Simulation summary

Task: estimate the r2SCAN+rVV10 result for RuTh3I3 (#11).
Answer: density 8.13 g/cm³ and cohesive energy 5.27 eV/atom

Task: estimate the r2SCAN+rVV10 result for CdH2F4 (#70).
Answer: density 4.50 g/cm³, energy above competing phases -13 meV/atom and cohesive energy 3.42 eV/atom

Q: What does r²SCAN give for Cd7P10 (#43)?
A: The density is 4.90 g/cm³, the energy above competing phases is 21 meV/atom and the cohesive energy is 2.60 eV/atom.

Q: What does r2SCAN+D4 give for rhombohedral Sb2Se3 (R-3m)?
A: The density is 5.83 g/cm³ and the energy above competing phases is 19 meV/atom.
In experiments on Sb2Se3 (orthorhombic, Pnma), the density is 5.81 g/cm³.

Q: What does r²SCAN give for Sc3Ir4In (R-3m)?
A: The density is 12.79 g/cm³, the energy above competing phases is 0 meV/atom, the cohesive energy is 6.30 eV/atom and the states at Fermi level is 0.03 per eV per atom.

Q: What does r2SCAN+rVV10 give for Au2Sc (#139)?
A: The density is 13.46 g/cm³, the energy above competing phases is -94 meV/atom, the cohesive energy is 4.82 eV/atom and the states at Fermi level is 0.33 per eV per atom.

Task: estimate the r2SCAN+rVV10 result for Bi2In5Te (#8).
Answer: density 8.02 g/cm³, energy above competing phases 45 meV/atom, cohesive energy 2.69 eV/atom and states at Fermi level 0.43 per eV per atom

Task: estimate the r2SCAN+U+rVV10 result for SrMnGe2O6 (C2/c).
Answer: density 4.93 g/cm³ and energy above competing phases -15 meV/atom

Q: What does r²SCAN give for Mg2Sc3TiS8 (R-3m)?
A: The density is 2.73 g/cm³, the energy above competing phases is 23 meV/atom and the cohesive energy is 5.07 eV/atom.

Q: What does r²SCAN give for Bi3NaO4Br2 (#38)?
A: The density is 7.38 g/cm³, the energy above competing phases is -28 meV/atom and the cohesive energy is 3.60 eV/atom.

Q: What does HSE06 give for Ti12Zr4PbBa15O48 (#8) (ISPIN = 1)?
A: The density is 6.18 g/cm³.

Task: estimate the r²SCAN result for VIr6Sc17O36 (#1).
Answer: density 6.04 g/cm³, energy above competing phases 97 meV/atom and cohesive energy 6.61 eV/atom

Task: estimate the r²SCAN result for ZnNi8Si2 (#71).
Answer: density 8.13 g/cm³, energy above competing phases 48 meV/atom, cohesive energy 4.68 eV/atom and states at Fermi level 0.55 per eV per atom

Q: What does r2SCAN+rVV10 give for ordered Mg0.75Cd0.25 (#221)?
A: The density is 3.60 g/cm³, the energy above competing phases is 19 meV/atom, the cohesive energy is 1.74 eV/atom and the states at Fermi level is 0.38 per eV per atom.

Task: estimate the r²SCAN result for Mg2C3 (Pnnm).
Answer: density 2.24 g/cm³, energy above competing phases 59 meV/atom and cohesive energy 5.19 eV/atom
In experiments on it, the density is 2.204 g/cm³ (X-ray).

Task: estimate the r²SCAN result for RbBiO2 (C2/c).
Answer: density 6.33 g/cm³, energy above competing phases -27 meV/atom and cohesive energy 3.62 eV/atom

Q: What does r²SCAN give for Zr6Pd7Al16 (Fm-3m)?
A: The density is 6.06 g/cm³, the energy above competing phases is -26 meV/atom, the cohesive energy is 4.95 eV/atom and the states at Fermi level is 0.26 per eV per atom.

Q: What does r2SCAN+rVV10 give for CaIn2Se4 (R-3m)?
A: The density is 4.77 g/cm³, the energy above competing phases is 32 meV/atom and the cohesive energy is 3.72 eV/atom.

Q: What does r2SCAN+rVV10 give for ScSb3Se6 (#11)?
A: The density is 5.50 g/cm³, the energy above competing phases is 58 meV/atom and the cohesive energy is 3.52 eV/atom.

Q: What does r²SCAN give for Ti2PtN (Cmcm)?
A: The density is 10.02 g/cm³, the energy above competing phases is 22 meV/atom, the cohesive energy is 6.41 eV/atom and the states at Fermi level is 0.46 per eV per atom.

Q: What does PBEsol give for ScBaO3 (#221)?
A: The density is 5.37 g/cm³, the energy above competing phases is 99 meV/atom and the states at Fermi level is 0.73 per eV per atom.

Q: What does r2SCAN+rVV10 give for costibite CoSbS?
A: The density is 7.00 g/cm³, the energy above competing phases is 13 meV/atom, the cohesive energy is 4.01 eV/atom and the states at Fermi level is 0.05 per eV per atom.
As measured, it has a density of 6.89 g/cm³ (costibite, calculated from X-ray cell).

Q: What does r²SCAN give for Zn2PtMn (#59)?
A: The density is 11.14 g/cm³, the energy above competing phases is -39 meV/atom, the cohesive energy is 3.46 eV/atom and the states at Fermi level is 0.28 per eV per atom.

Task: estimate the r²SCAN result for Mn2Ge (#194).
Answer: density 7.01 g/cm³, energy above competing phases 29 meV/atom, cohesive energy 3.60 eV/atom and states at Fermi level 0.41 per eV per atom

Task: estimate the r2SCAN+U result for Ba3CaCr4P8O32 (#5).
Answer: density 3.80 g/cm³ and energy above competing phases 26 meV/atom

Q: What does r²SCAN give for ZrPbTl2S4 (#15)?
A: The density is 6.68 g/cm³, the energy above competing phases is -8 meV/atom and the cohesive energy is 4.12 eV/atom.

Q: What does rev-vdW-DF2 give for rhombohedral Al4C3?
A: The density is 2.95 g/cm³ and the energy above competing phases is -178 meV/atom.
Experiment gives it a density of 2.95 g/cm³ (hexagonal, 298 K).

Q: What does PBEsol give for Ga2Mn (#123)?
A: The density is 7.02 g/cm³, the energy above competing phases is -4 meV/atom and the states at Fermi level is 0.46 per eV per atom.

Task: estimate the r2SCAN+rVV10 result for TcAg24P7Te32 (#1).
Answer: density 6.27 g/cm³, energy above competing phases 119 meV/atom and cohesive energy 2.90 eV/atom

Q: What does r²SCAN give for YPd5Te (P4/mmm)?
A: The density is 9.69 g/cm³, the energy above competing phases is 14 meV/atom, the cohesive energy is 4.48 eV/atom and the states at Fermi level is 0.39 per eV per atom.

Q: What does r²SCAN give for GaNi2Ho6 (#71)?
A: The density is 9.11 g/cm³, the energy above competing phases is 2 meV/atom and the states at Fermi level is 0.81 per eV per atom.

Q: What does r2SCANh give for Cd4Ag7KSi4S16 (#1)?
A: The density is 4.26 g/cm³ and the energy above competing phases is 28 meV/atom.